Simulation summary

[r2SCAN with semicore states] low-density amorphous InGaZnO₄ (5.24 g/cm³), O atom (bonded to 1 Ga and 3 Zn at 1.84 to 2.03 Å), defect-free, melt-quenched sample 5 (remark: such values missed their lab check; a learned potential made the glass): quadrupole coupling C_Q of ¹⁷O = 2.31 MHz